DFT results

evGW@r²SCAN run on LaZrTaO₆ (#163) finished: theoretical electronic band gap = 7.28 eV
r2SCAN run on CdMg₄SSe₄ (#119) finished: E_f = -1.36 eV/atom
HISS run on SrPdP (P-6m2) finished: density of electronic states g(E) within roughly 0.2 eV on either side of the Fermi level = 0.325 states/eV per atom, mean Fermi velocity ⟨vF⟩ = 7.770 10⁵ m/s
SevenNet-0 (machine-learned potential) run on KGaC2O6 (R-3) finished: Voigt–Reuss–Hill shear modulus = 26.57 GPa, isotropic Young's modulus in the Voigt–Reuss–Hill (VRH) scheme = 67.71 GPa, elastic stiffness coefficient c11 = 139.1 GPa, elastic stiffness coefficient c12 = 36.65 GPa, elastic stiffness coefficient c13 = 29.18 GPa, elastic stiffness coefficient c33 = 46.77 GPa
HLE16 run on ordered Hg₀.₂₅Zn₀.₇₅S (#160) finished: theoretical electronic band gap = 2.07 eV
PBEsol run on Al₆Si₅ (#167) (remark: doubtful) finished: ⟨ε∞⟩ = 33.38, orientationally averaged refractive index in the long-wavelength limit = 5.777
r2SCAN run on In2AlGaTe4 (P1) finished: E_f = -0.40 eV/atom
HSE06 run on Mo2RuNi (P4/mmm) finished: Debye temperature ΘD from the average sound velocity = 491.8 K
PBEsol run on dizirconium silicide (Zr₂Si) (#194) finished: density of electronic states g(E) within roughly 0.2 eV on either side of the Fermi level = 0.395 states/eV per atom, intraband plasma frequency ωp (isotropic average) = 2.479 eV, Drude plasma energy ħω_p along the c axis = 3.373 eV, orientation-averaged ρλ product = 33.30 10⁻¹⁶ Ω m²
WC run on Ti₄GaSi (#97) finished: E_f = -0.51 eV/atom
r²SCAN+D3(BJ)-ATM run on Sr₂ZnO₂Br₂ (#12) finished: lowest zone-center optical phonon frequency (negative if imaginary) = 64.66 cm⁻¹, ⟨ε∞⟩ = 3.528, orientationally averaged refractive index in the long-wavelength limit = 1.878
DD-r²SCANH run on Ca₄ZnO₅ (#79) finished: theoretical minimum vertical band gap = 6.191 eV
PBEsol run on ZrNi4Cu (F-43m) finished: intraband plasma frequency ωp (isotropic average) = 3.702 eV, orientation-averaged ρλ product = 11.88 10⁻¹⁶ Ω m², Poisson's ratio (Voigt–Reuss–Hill average) = 0.296, longitudinal wave velocity of the polycrystalline aggregate = 6.071 km/s, polycrystalline transverse sound velocity = 3.267 km/s, Debye temperature ΘD from the average sound velocity = 471.9 K
r²SCAN+SOC run on EuRhSi (#129) finished: theoretical electronic band gap = 0.00 eV
PBEsol run on ZrTiCu (#123) finished: elastic stiffness coefficient c33 = 159.9 GPa, elastic stiffness coefficient c44 = 77.37 GPa, intraband plasma frequency ωp (isotropic average) = 3.113 eV, ωp (basal plane) = 3.353 eV, Drude plasma energy ħω_p along the c axis = 2.568 eV, orientation-averaged ρλ product = 17.97 10⁻¹⁶ Ω m²
PET-MAD-S 1.6 (machine-learned potential) run on Ca₂MgAl₆C₆ (#162) finished: orientation-averaged phonon thermal conductivity at 300 K = 9.005 W/mK, in-plane (⊥ c) lattice thermal conductivity at 300 K = 10.44 W/mK, κph ∥ c at 300 K = 6.139 W/mK, average lattice thermal conductivity of the isotopically pure crystal at 300 K = 9.149 W/mK
r²SCAN+rVV10 run on TiNi5 (Cmmm), -3% uniaxial strain along [001] finished: volume = 10.9 A^3/atom
HSE06 run on Ge₂MnTe₄ (#12) finished: E_f = -0.15 eV/atom
PBEsol run on InNbO₃ (#160) finished: volume = 13.4 A^3/atom
PBEsol run on Ba₂Ca₂SiGeO₈ (#6) (remark: doubtful) finished: reciprocal of the direction-averaged inverse hole effective mass = 2.324 m_0
PBEsol run on CaLiAl (#189) (remark: without LO-TO splitting) finished: highest optical phonon frequency at Γ = 304 cm⁻¹
LDA run on Ba2Sr2Cd4Si3Ge (I4mm), on the lattice of Ba2Sr2Mg4Si3Ge finished: density of electronic states g(E) within roughly 0.4 eV on either side of the Fermi level = 0.255 states/eV per atom
r²SCAN+D4 run on K2Ag2ThS4 (C2/m) (remark: doubtful: it includes the strain energy of another functional's geometry) finished: E_f = -1.42 eV/atom
EAM (force field) run on Zr₄CoPd (#123) finished: volume = 19.6 A^3/atom
r2SCAN run on IrGaS (Pmn21) finished: volume = 16.3 A^3/atom
HSE06 run on KMg₄SbBi₂ (#123) finished: volume = 31.5 A^3/atom
HSE06 run on Rb₂KAlF₆ (#164) finished: theoretical minimum vertical band gap = 7.381 eV
PET-MAD-S 1.6 (machine-learned potential) run on MgLaCuGa (F-43m) finished: bulk modulus K = 57 GPa
PBEsol run on SnPb3STe3 (Pmm2) finished: volume = 31.4 A^3/atom
r2SCAN run on SrTiPt₂Sn (#119) (remark: without LO-TO splitting) finished: highest optical phonon frequency at Γ = 225 cm⁻¹
PBEsol run on TaCu3 (P4/mmm) (remark: without LO-TO splitting) finished: highest optical phonon frequency at Γ = 247 cm⁻¹
HSE06 run on layered lithium niobite, +2% (101̄0) biaxial strain finished: theoretical minimum vertical band gap = 2.233 eV, E_strain = 8.336 meV/atom, mean in-plane stress σ∥ (positive = tensile) = 6.825 GPa